## FeCo2Pt [P2/m]
optB86b-vdW results
net magnetization: 1.60 μB/atom

## Co4B3 [C2/c], -1.5% biaxial strain in the (100) plane
GGA-PBE results
net magnetization: 0.17 μB/atom

## Mo3VS7Se [P3m1], -1.5% biaxial strain in the (0001) plane, other dimensions held
rev-vdW-DF2 results
net magnetization: 0.05 μB/atom

## FePt2Ni [P4/mmm], +3% biaxial strain in the (110) plane, other dimensions held
r²SCAN results
net magnetization: 1.29 μB/atom

## CoPtAl2 [P4/mmm], on the lattice of CoNiAl2
DFT-LDA results
net magnetization: 0.10 μB/atom

## MnWF6 [R-3], +0.8% biaxial strain in the (0001) plane
GGA-PBE results
net magnetization: 0.38 μB/atom

## fcc Fe [Fm-3m]
r²SCAN results
remark: not the ground state
net magnetization: 2.84 μB/atom
experiment: Fe (fcc, Fm-3m): saturation moment per atom 2.5 μB (film, metastable fcc, epitaxial, high-spin, lattice constant 3.65 A)

## LaRuFe2O6 [R3]
DFT-LDA results
remark: doubtful
net magnetization: 0.10 μB/atom

## NaMnAs [P4/nmm], +4.5% shear strain between [110] and [001]
GGA-PBE results
net magnetization: 0.00 μB/atom

## NaNiF3 [Cmcm]
HSE results
net magnetization: 0.40 μB/atom
experiment: NaNiF3 (phase not stated): saturation moment per atom 0.0118 μB (in a saturating field, 77 K, weak ferromagnetic moment of canted antiferromagnet)

## CoZrO3 [R3c], on the lattice of MnZrO3
PBE+U results
net magnetization: 0.00 μB/atom

## GdZnTl [P63/mmc]
GGA-PBE results
net magnetization: 2.45 μB/atom

## Mg3Ni2O6 [R-3c]
r²SCAN results
net magnetization: 0.18 μB/atom

## Sr2RuNbO6 [P4/mmm]
GGA-PBE results
remark: doubtful
net magnetization: 0.11 μB/atom

## GdCuZn [Imm2]
DFT-LDA results
net magnetization: 2.37 μB/atom

## SrFePt [Imma], +2.4% uniaxial strain along [100]
GGA-PBE results
net magnetization: 0.88 μB/atom

## EuFe2PAs [I4mm]
r2SCAN+rVV10 results
net magnetization: 2.06 μB/atom

## Fe5CoNi2B8 [Pm]
rSCAN results
net magnetization: 0.60 μB/atom

## cubic Laves phase YCo2 [Fd-3m]
GGA-PBE results
net magnetization: 0.62 μB/atom
experiment: YCo2 (amorphous): saturation moment per atom 1.07 μB (approximate, moment per Co atom)

## LaMnCo [Imma], +3% biaxial strain in the (001) plane
LAK results
net magnetization: 1.27 μB/atom

## Cu4SbCo3O8 [R-3m]
r²SCAN results
net magnetization: 0.16 μB/atom

## ZrVN2 [Pmm2]
HSE results
net magnetization: 0.29 μB/atom

## WVO4 [Cmmm], -1% biaxial strain in the (010) plane
GGA-PBE results
net magnetization: 0.35 μB/atom

## Ni5Co4Pd [P4/m]
GGA-PBEsol results
net magnetization: 1.05 μB/atom